Relaxed structures from a DFT study of randomly placed Al atoms on Ni sites in Ni3Al (Pm-3m); 2.9 per 100 lattice sites, or 4% of the Ni sites, begun with parallel moments

They can include metastable forms, forms that only their symmetry keeps from distorting, and reference structures, such as a clean host or a free molecule. Many lattices were held, and may come from another functional. Learned potentials proposed many of the starting structures, and made any amorphous part.

A periodic cell (58 Al and 150 Ni atoms, net moment 19.8 μB), relaxed in PBEsol with the lattice free:
208
Lattice="0.0025 -10.6635 -6.9463 -0.0032 -7.1124 10.4243 -14.2107 0.0003 0.0045" pbc="T T T"
Ni -12.443 -10.67 -5.282
Ni -8.868 -10.666 -5.26
Ni -1.786 -10.675 -5.258
Ni -5.316 -10.662 -5.242
Ni -10.643 -8.92 -5.243
Ni -7.089 -8.905 -5.223
Ni -3.562 -8.907 -5.232
Ni -0.015 -8.917 -5.247
Ni -12.473 -12.385 -3.524
Ni -8.883 -12.399 -3.513
Ni -5.296 -12.405 -3.498
Ni -1.765 -12.429 -3.506
Al -10.659 -10.668 -3.504
Al -7.086 -10.676 -3.487
Al -3.549 -10.674 -3.487
Al -0.018 -10.662 -3.508
Ni -12.435 -8.945 -3.485
Ni -8.843 -8.947 -3.471
Ni -5.324 -8.915 -3.466
Ni -1.814 -8.943 -3.481
Al -10.543 -7.261 -3.459
Al -0.107 -7.26 -3.471
Al -7.091 -7.166 -3.451
Al -3.566 -7.166 -3.46
Ni -1.837 -5.408 -3.46
Al -12.429 -5.448 -3.447
Ni -8.819 -5.41 -3.446
Ni -5.328 -5.419 -3.449
Ni -5.32 -14.182 -1.757
Ni -1.759 -14.182 -1.756
Ni -12.431 -7.186 -1.769
Ni -0.023 -5.404 -1.775
Ni -12.432 -3.599 -1.837
Ni -8.832 -3.593 -1.755
Ni -1.824 -3.582 -1.784
Ni -12.41 -14.137 -1.744
Ni -10.665 -12.404 -1.75
Ni -7.114 -12.423 -1.742
Ni -3.54 -12.428 -1.742
Ni -0.002 -12.412 -1.745
Ni -12.446 -10.673 -1.73
Ni -8.873 -10.672 -1.728
Ni -5.32 -10.675 -1.723
Ni -1.78 -10.677 -1.727
Ni -10.651 -8.936 -1.707
Ni -7.093 -8.921 -1.704
Ni -3.555 -8.923 -1.709
Ni -0.011 -8.934 -1.72
Ni -8.856 -7.159 -1.687
Ni -5.324 -7.154 -1.696
Ni -1.8 -7.161 -1.711
Ni -10.627 -5.403 -1.749
Ni -7.089 -5.387 -1.685
Ni -3.565 -5.383 -1.705
Ni -5.327 -3.576 -1.703
Al -0.016 -3.566 -0.081
Ni -12.446 -1.781 -0.104
Ni -8.86 -1.764 -0.074
Ni -1.79 -1.774 -0.08
Al -14.207 -14.173 0.019
Al -7.136 -14.188 -0.037
Al -3.545 -14.17 -0.001
Ni -12.453 -12.406 0.036
Ni -8.877 -12.421 0.006
Ni -5.332 -12.434 0.005
Ni -1.765 -12.427 0.022
Al -10.666 -10.691 0.028
Al -7.1 -10.675 0.026
Al -3.544 -10.678 0.03
Al -0.006 -10.671 0.038
Ni -12.445 -8.928 0.03
Ni -8.882 -8.927 0.037
Ni -5.317 -8.914 0.039
Ni -1.772 -8.916 0.035
Al -10.663 -7.15 0.028
Al -3.542 -7.143 0.037
Al -0.003 -7.15 0
Ni -12.443 -5.372 -0.049
Ni -8.872 -5.364 0.048
Ni -5.31 -5.358 0.023
Ni -1.776 -5.361 -0.007
Al -10.651 -3.575 -0.042
Al -7.097 -3.562 0.001
Al -3.543 -3.559 -0.015
Ni -5.322 -1.765 -0.026
Al -10.657 -14.06 0.107
Al -7.097 -7.144 0.052
Ni -12.463 -3.546 1.648
Ni -10.668 -1.731 1.628
Ni -7.111 -15.946 1.723
Ni -3.566 -15.949 1.732
Ni -5.34 -14.194 1.731
Ni -12.463 -7.132 1.744
Ni -14.203 -5.335 1.714
Ni -10.683 -5.339 1.748
Ni -3.529 -5.333 1.738
Ni -8.878 -3.51 1.724
Ni -5.306 -3.541 1.705
Ni -1.759 -3.547 1.695
Ni -7.097 -1.752 1.691
Ni -3.539 -1.769 1.698
Ni -0.008 -1.772 1.662
Ni -10.645 -15.924 1.778
Ni -0.007 -15.936 1.772
Ni -12.444 -14.165 1.798
Ni -8.871 -14.183 1.764
Ni -1.778 -14.188 1.764
Ni -10.665 -12.39 1.825
Ni -7.108 -12.434 1.752
Ni -3.549 -12.433 1.759
Ni -0.002 -12.426 1.795
Ni -12.452 -10.668 1.815
Ni -8.883 -10.671 1.786
Ni -5.32 -10.674 1.767
Ni -1.769 -10.665 1.791
Ni -10.673 -8.949 1.756
Ni -7.103 -8.918 1.766
Ni -3.532 -8.901 1.776
Ni -0.002 -8.903 1.791
Ni -8.884 -7.159 1.799
Ni -5.305 -7.125 1.76
Ni -1.755 -7.12 1.766
Ni -7.07 -5.334 1.772
Al -8.864 -5.306 3.343
Al -10.758 -3.365 3.334
Al -10.753 -7.272 3.424
Ni -12.413 -5.305 3.448
Al -14.195 -3.521 3.438
Al -3.536 -3.527 3.443
Al -7.02 -3.431 3.439
Ni -12.439 -15.982 3.472
Ni -8.86 -15.983 3.462
Ni -5.333 -15.988 3.456
Ni -1.797 -15.989 3.458
Al -10.656 -14.203 3.517
Al -7.092 -14.217 3.48
Al -3.571 -14.22 3.473
Al -0.006 -14.207 3.517
Ni -5.33 -12.45 3.484
Ni -8.868 -12.442 3.519
Ni -1.789 -12.449 3.517
Al -7.101 -10.67 3.507
Al -3.543 -10.67 3.51
Ni -8.882 -8.911 3.548
Ni -5.303 -8.909 3.498
Al -7.028 -7.201 3.488
Al -14.2 -7.102 3.526
Al -3.528 -7.1 3.492
Ni -5.305 -5.306 3.461
Ni -1.75 -5.303 3.468
Ni -12.441 -12.436 3.578
Al -10.661 -10.658 3.58
Al -0.019 -10.677 3.569
Ni -12.474 -8.925 3.581
Ni -1.768 -8.882 3.554
Ni -7.138 -5.28 5.106
Ni -8.972 -3.544 5.097
Ni -8.851 -14.255 5.213
Ni -5.331 -14.25 5.214
Ni -1.811 -14.256 5.207
Ni -7.086 -12.482 5.221
Ni -3.575 -12.482 5.216
Ni -5.329 -10.683 5.21
Ni -5.322 -7.074 5.188
Ni -8.961 -7.037 5.172
Ni -14.169 -5.263 5.194
Ni -3.545 -5.275 5.186
Al -10.771 -5.248 5.207
Ni -12.434 -14.27 5.276
Ni -10.632 -12.494 5.287
Ni -0.028 -12.495 5.288
Ni -8.837 -10.69 5.29
Ni -1.822 -10.685 5.284
Ni -7.091 -8.876 5.274
Ni -3.574 -8.874 5.267
Ni -12.397 -7.084 5.281
Ni -1.782 -7.056 5.264
Ni -12.439 -10.694 5.373
Ni -10.645 -8.883 5.362
Ni -0.015 -8.875 5.355
Ni -5.337 -8.876 6.944
Al -7.026 -6.953 6.9
Al -3.658 -6.973 6.936
Al -0.003 -6.881 6.947
Ni -8.932 -5.247 6.907
Ni -5.34 -5.237 6.914
Ni -1.792 -5.244 6.942
Al -10.544 -10.79 6.981
Al -6.993 -10.785 6.974
Al -3.67 -10.774 6.964
Al -0.115 -10.784 6.972
Al -12.444 -8.879 6.987
Al -8.809 -8.866 6.957
Al -1.842 -8.849 6.95
Ni -12.396 -5.221 6.99
Al -10.648 -6.982 7.076
Ni -10.632 -8.906 8.596
Ni -7.075 -8.88 8.633
Ni -3.585 -8.877 8.629
Ni -0.033 -8.877 8.565
Ni -8.833 -7.069 8.627
Ni -1.804 -7.067 8.62
Ni -12.457 -7.071 8.657
Ni -5.345 -7.077 8.672
Al -10.647 -7.099 10.349
Al -7.097 -7.098 10.391
Al -3.559 -7.105 10.379
Al -0.028 -7.114 10.367

A periodic cell (58 Al and 150 Ni atoms), relaxed in PBEsol with the lattice free:
208
Lattice="-10.6383 -6.9472 -3.5651 -7.0924 3.4733 10.6966 -3.5458 10.4206 -7.1313" pbc="T T T"
Ni -12.396 3.504 -8.927
Ni -10.659 5.315 -8.867
Al -14.09 3.464 -7.221
Ni -12.423 -1.676 -7.14
Ni -12.402 1.688 -7.145
Al -10.646 3.495 -7.12
Ni -12.425 5.226 -7.107
Ni -8.86 5.263 -7.104
Al -6.983 6.926 -7.056
Ni -5.286 8.685 -7.147
Al -10.737 6.979 -7.016
Al -15.961 3.468 -5.364
Ni -5.299 6.943 -5.363
Ni -7.077 8.675 -5.363
Ni -3.531 8.694 -5.375
Ni -5.313 10.427 -5.389
Ni -10.641 -1.675 -5.349
Al -12.417 0.012 -5.347
Ni -8.871 0.006 -5.32
Ni -14.191 1.746 -5.349
Ni -10.628 1.696 -5.345
Ni -7.085 1.747 -5.331
Ni -12.406 3.438 -5.342
Ni -8.861 3.48 -5.341
Ni -14.182 5.151 -5.342
Ni -10.657 5.213 -5.332
Ni -7.077 5.194 -5.343
Ni -8.856 6.943 -5.328
Ni -12.459 6.993 -5.317
Al -3.636 6.97 -3.65
Al -7.184 10.426 -3.667
Al -10.667 -3.438 -3.577
Ni -12.429 -1.669 -3.554
Ni -8.875 -1.742 -3.562
Al -7.077 -0.023 -3.552
Ni -12.421 1.684 -3.554
Ni -8.846 1.744 -3.566
Ni -5.3 1.732 -3.551
Ni -15.973 1.791 -3.557
Al -10.644 3.462 -3.575
Al -7.074 3.475 -3.57
Al -3.535 3.487 -3.552
Ni -16.024 5.164 -3.567
Ni -12.423 5.221 -3.572
Ni -8.863 5.21 -3.569
Ni -5.316 5.205 -3.567
Al -14.221 6.946 -3.575
Al -7.072 6.943 -3.58
Al -10.655 6.959 -3.577
Ni -8.861 8.658 -3.57
Ni -5.323 8.752 -3.597
Al -14.304 0.009 -3.486
Al -10.563 0.004 -3.47
Al -14.118 3.473 -3.47
Ni -10.649 -5.191 -1.791
Ni -12.419 -3.465 -1.783
Ni -8.91 -3.457 -1.769
Ni -7.099 -1.811 -1.787
Ni -14.198 -1.743 -1.77
Ni -10.659 -1.737 -1.771
Ni -5.277 -0.056 -1.811
Ni -12.452 0.013 -1.784
Ni -8.841 -0.006 -1.782
Ni -14.213 1.739 -1.772
Ni -7.064 1.73 -1.799
Ni -3.533 1.738 -1.785
Ni -10.634 1.751 -1.795
Ni -16.059 3.469 -1.779
Ni -12.403 3.484 -1.786
Ni -8.83 3.467 -1.815
Ni -5.311 3.478 -1.785
Ni -1.784 3.528 -1.785
Al -17.75 5.241 -1.759
Ni -14.246 5.24 -1.788
Ni -10.634 5.207 -1.805
Ni -7.08 5.209 -1.79
Ni -3.568 5.277 -1.786
Ni -12.427 6.929 -1.791
Ni -8.864 6.93 -1.793
Ni -16.02 6.977 -1.794
Ni -5.335 6.989 -1.794
Ni -10.639 8.643 -1.774
Ni -14.186 8.666 -1.786
Ni -7.105 8.702 -1.816
Ni -8.869 10.407 -1.767
Ni -7.106 12.105 -1.8
Al -10.746 0.03 -0.085
Al -6.984 -0.031 -0.105
Al -14.306 3.502 -0.099
Al -10.526 3.465 -0.085
Ni -12.408 -5.269 -0.02
Al -14.178 -3.493 0.001
Al -10.655 -3.47 0.021
Ni -5.295 -1.811 0.006
Ni -12.428 -1.739 0.009
Ni -8.892 -1.673 -0.001
Al -14.186 0.021 0.002
Al -3.54 -0.02 -0.022
Ni -15.975 1.715 0.008
Ni -8.844 1.669 -0.02
Ni -5.297 1.738 -0.023
Ni -12.429 1.82 -0.014
Ni -1.773 1.752 -0.018
Al -7.092 3.446 -0.006
Al -3.538 3.502 -0.013
Ni -19.442 5.236 0.016
Ni -12.427 5.154 -0.019
Ni -8.838 5.204 -0.006
Ni -5.339 5.201 -0.006
Ni -16.035 5.255 0.017
Al -14.2 6.944 0.013
Al -10.651 6.884 0.003
Al -7.083 6.953 -0.01
Ni -12.387 8.64 0.007
Ni -8.901 8.621 0.005
Ni -15.938 8.753 -0.006
Al -7.215 10.305 0.007
Al -10.606 10.407 0.014
Ni -8.813 12.172 0.001
Al -17.745 3.38 0.098
Al -17.721 7.104 0.097
Ni -14.178 -1.708 1.749
Ni -5.314 -0.012 1.746
Ni -12.411 -3.511 1.769
Ni -10.675 -1.668 1.785
Ni -7.089 -1.683 1.793
Ni -15.96 -0.001 1.782
Al -8.867 0.004 1.781
Ni -12.43 0.062 1.778
Ni -17.741 1.693 1.804
Ni -10.635 1.746 1.781
Ni -7.069 1.673 1.769
Ni -3.542 1.748 1.752
Ni -14.204 1.8 1.778
Ni -8.833 3.421 1.78
Ni -19.511 3.472 1.769
Ni -15.956 3.482 1.766
Al -12.423 3.484 1.777
Ni -5.317 3.466 1.77
Ni -10.617 5.126 1.782
Ni -17.726 5.248 1.79
Ni -14.211 5.181 1.786
Ni -7.093 5.196 1.779
Ni -12.406 6.881 1.786
Ni -8.869 6.906 1.786
Ni -5.35 6.94 1.81
Ni -15.955 7.013 1.803
Ni -10.632 8.634 1.787
Ni -7.116 8.64 1.802
Ni -14.147 8.721 1.788
Al -15.942 10.409 1.79
Ni -12.353 10.406 1.783
Ni -8.84 10.4 1.817
Ni -10.576 12.166 1.79
Al -14.187 -3.387 3.454
Ni -12.419 -1.725 3.543
Al -17.641 3.48 3.476
Ni -15.962 -1.71 3.556
Ni -8.883 -1.685 3.577
Al -17.758 0.011 3.575
Al -14.175 0.027 3.551
Al -6.993 -0.013 3.646
Ni -15.964 1.723 3.564
Ni -8.84 1.672 3.582
Ni -12.418 1.817 3.58
Ni -5.32 1.751 3.553
Al -7.094 3.457 3.557
Ni -12.41 5.14 3.586
Ni -15.958 5.249 3.567
Ni -8.849 5.191 3.571
Ni -5.321 5.199 3.563
Al -14.17 6.947 3.565
Al -10.643 6.889 3.564
Al -7.103 6.922 3.58
Ni -12.379 8.647 3.562
Ni -8.884 8.64 3.572
Al -10.616 10.414 3.563
Al -10.729 0.027 3.655
Al -14.283 3.484 3.657
Al -10.531 3.454 3.656
Ni -17.741 -1.713 5.348
Ni -14.191 -1.709 5.326
Ni -15.989 0.014 5.323
Ni -5.326 3.478 5.337
Ni -10.635 8.662 5.341
Ni -15.909 -3.432 5.352
Ni -12.423 0.009 5.351
Ni -8.819 -0.012 5.356
Ni -14.191 1.735 5.354
Ni -10.615 1.743 5.372
Ni -7.069 1.744 5.362
Ni -12.406 3.465 5.385
Ni -8.821 3.468 5.389
Ni -10.628 5.196 5.374
Ni -7.087 5.21 5.357
Ni -12.397 6.931 5.357
Ni -8.876 6.929 5.357
Al -17.711 -3.46 7.12
Ni -15.992 -1.703 7.133
Al -14.277 -0.005 7.053
Al -10.52 -0.014 7.051
Ni -12.398 1.666 7.128
Ni -8.816 1.739 7.149
Al -10.618 3.45 7.146
Ni -8.861 5.21 7.148
Al -7.057 3.485 7.153
Ni -10.6 1.666 8.911
Ni -8.843 3.468 8.916

A periodic cell (58 Al and 150 Ni atoms, net moment 1.6 μB), relaxed in PBEsol with the lattice free:
208
Lattice="-3.4919 10.6835 -0.0013 -0.0015 0.0014 -14.123 -13.9708 -3.5623 -0.0011" pbc="T T T"
Ni -12.128 -1.785 -14.087
Ni -8.823 -1.801 -14.107
Ni -15.658 1.769 -14.1
Ni -8.623 1.785 -14.122
Al -10.459 3.541 -14.095
Ni -15.723 5.346 -14.113
Ni -12.194 5.335 -14.1
Al -13.935 -0.103 -13.999
Al -10.457 0.116 -13.997
Ni -12.259 1.787 -14.037
Al -13.956 3.65 -13.991
Al -13.959 7.017 -14.028
Ni -5.309 -0.031 -12.357
Ni -1.783 0.003 -12.387
Ni -3.571 1.768 -12.386
Ni -1.796 3.539 -12.374
Ni -15.754 3.567 -12.354
Ni -8.655 3.592 -12.351
Ni -5.289 3.579 -12.369
Ni -3.508 5.346 -12.381
Ni -6.968 5.404 -12.356
Ni -8.732 7.131 -12.363
Ni -5.224 7.145 -12.384
Ni -7.003 8.899 -12.384
Ni -3.507 8.928 -12.375
Ni -13.979 -1.821 -12.342
Ni -10.452 -1.8 -12.299
Ni -12.197 -0.016 -12.259
Ni -8.66 -0.027 -12.318
Ni -13.989 1.774 -12.273
Al -6.977 1.775 -12.34
Ni -12.195 3.576 -12.27
Ni -13.974 5.353 -12.292
Ni -10.457 5.363 -12.348
Ni -15.721 7.123 -12.336
Ni -12.215 7.114 -12.323
Ni -10.488 8.848 -12.32
Ni -10.395 1.802 -12.249
Ni -12.24 -1.807 -10.575
Al -14.091 -0.098 -10.608
Al -3.529 -0.01 -10.615
Al -0.045 0.005 -10.595
Ni -1.817 1.749 -10.62
Al -12.212 1.782 -10.595
Ni -8.623 1.788 -10.554
Ni -5.289 1.776 -10.578
Al -3.531 3.548 -10.611
Al -14.082 3.642 -10.589
Al -10.345 3.666 -10.584
Ni -1.81 5.336 -10.605
Ni -15.772 5.371 -10.59
Ni -12.211 5.36 -10.572
Ni -8.679 5.394 -10.582
Ni -5.221 5.366 -10.6
Al -6.955 7.145 -10.595
Al -3.516 7.141 -10.604
Ni -8.715 8.881 -10.578
Ni -5.256 8.918 -10.611
Ni -8.695 -1.832 -10.509
Al -10.347 -0.097 -10.548
Al -6.973 -0.108 -10.459
Al -6.956 3.67 -10.503
Al -13.97 7.125 -10.546
Al -10.456 7.109 -10.545
Ni -12.249 -0.005 -8.911
Ni -14.009 1.781 -8.912
Ni -10.453 1.797 -8.899
Ni -12.228 3.572 -8.909
Ni -14.017 -1.788 -8.842
Ni -10.498 -1.793 -8.763
Ni -5.2 -0.005 -8.808
Ni -1.777 0.001 -8.832
Ni -6.947 1.794 -8.786
Ni -3.5 1.778 -8.825
Ni -15.765 3.561 -8.836
Ni -8.691 3.577 -8.809
Ni -5.212 3.571 -8.81
Ni -1.787 3.557 -8.838
Ni -13.999 5.336 -8.836
Ni -10.45 5.34 -8.821
Ni -3.508 5.346 -8.825
Ni -6.948 5.374 -8.793
Ni -15.763 7.117 -8.834
Ni -12.22 7.097 -8.75
Ni -8.687 7.121 -8.809
Ni -5.231 7.133 -8.822
Ni -6.969 8.903 -8.823
Ni -3.527 8.909 -8.832
Ni -8.71 0.008 -8.737
Ni -10.438 8.869 -8.725
Ni -12.283 -1.781 -7.094
Al -8.737 -1.788 -7.07
Al -13.99 0.013 -7.105
Al -0.033 -0.006 -7.07
Al -10.593 0.107 -7.112
Ni -12.266 1.815 -7.144
Ni -8.727 1.814 -7.072
Ni -1.758 1.783 -7.058
Al -13.995 3.552 -7.113
Al -10.484 3.565 -7.107
Ni -15.775 5.312 -7.076
Ni -12.231 5.307 -7.088
Ni -8.683 5.319 -7.054
Ni -1.761 5.343 -7.079
Al -14.087 7.027 -7.084
Al -10.374 7.011 -7.057
Al -3.512 7.116 -7.054
Al -3.474 0.002 -7.038
Al -6.871 0.088 -7.048
Ni -5.178 1.807 -7.039
Al -6.945 3.566 -7.041
Al -3.476 3.573 -7.049
Ni -5.218 5.35 -7.041
Al -6.958 7.135 -7.039
Ni -8.679 8.898 -7.042
Ni -5.239 8.907 -7.046
Ni -10.516 -1.778 -5.412
Ni -8.755 0.02 -5.399
Ni -10.502 1.822 -5.35
Ni -13.99 5.315 -5.362
Ni -12.236 7.093 -5.392
Ni -10.472 8.875 -5.388
Ni -13.978 -1.797 -5.32
Ni -12.247 0.016 -5.34
Ni -5.211 -0.001 -5.28
Ni -1.742 0.004 -5.271
Ni -13.971 1.783 -5.336
Ni -6.979 1.796 -5.307
Ni -3.475 1.786 -5.268
Ni -15.731 3.552 -5.313
Ni -12.231 3.552 -5.332
Ni -8.741 3.57 -5.31
Ni -5.203 3.573 -5.279
Ni -1.739 3.559 -5.295
Ni -10.482 5.318 -5.31
Ni -3.469 5.341 -5.279
Ni -6.963 5.372 -5.302
Ni -15.751 7.117 -5.316
Ni -8.719 7.117 -5.288
Ni -5.212 7.128 -5.272
Ni -6.967 8.903 -5.267
Ni -3.496 8.904 -5.283
Al -7.034 -0.111 -3.662
Al -10.487 0.113 -3.653
Al -13.968 7.021 -3.661
Ni -12.145 -1.778 -3.559
Ni -8.834 -1.789 -3.624
Al -13.944 -0.102 -3.605
Ni -8.698 1.796 -3.564
Al -13.971 3.642 -3.62
Al -6.987 3.671 -3.625
Ni -12.216 5.319 -3.556
Al -10.527 7.124 -3.575
Al -13.948 -3.541 -3.512
Al -3.501 0 -3.51
Ni -15.637 1.768 -3.529
Ni -12.285 1.788 -3.543
Ni -5.29 1.782 -3.543
Ni -1.742 1.774 -3.5
Al -10.49 3.544 -3.529
Al -3.468 3.563 -3.504
Ni -15.726 5.339 -3.537
Ni -8.761 5.356 -3.542
Ni -5.201 5.359 -3.52
Al -6.975 7.131 -3.533
Al -3.451 7.116 -3.51
Ni -8.744 8.887 -3.544
Ni -5.217 8.913 -3.511
Al -10.471 -1.779 -1.777
Ni -8.766 -0.001 -1.794
Ni -5.323 -0.029 -1.799
Ni -1.751 0.012 -1.756
Ni -10.479 1.796 -1.755
Al -7.006 1.778 -1.806
Ni -3.544 1.775 -1.767
Ni -15.649 3.562 -1.751
Ni -8.701 3.579 -1.778
Ni -5.281 3.582 -1.787
Ni -13.961 5.326 -1.762
Ni -10.496 5.341 -1.774
Ni -3.431 5.338 -1.762
Ni -6.99 5.392 -1.803
Ni -15.642 7.114 -1.77
Ni -12.292 7.103 -1.792
Ni -8.764 7.13 -1.795
Ni -5.211 7.133 -1.774
Ni -10.559 8.864 -1.825
Ni -6.997 8.899 -1.778
Ni -3.469 8.917 -1.76
Ni -13.904 -1.79 -1.747
Ni -12.194 0.01 -1.745
Al -13.945 1.774 -1.735
Ni -1.674 3.536 -1.742
Ni -12.259 3.557 -1.741
Al -13.948 -3.547 -0.01
Al -7.019 -0.21 -0.017
Al -3.552 -0.001 -0.022
Ni -5.369 1.771 -0.023
Ni -1.767 1.765 -0.007
Al -3.519 3.549 -0.023
Al -6.987 3.76 -0.018
Ni -8.765 5.377 -0.014
Ni -5.209 5.373 -0.029
Al -10.514 7.14 -0.018
Al -6.985 7.124 -0.026
Al -3.469 7.13 -0.02
Ni -8.74 8.87 -0.027
Ni -5.244 8.917 -0.021
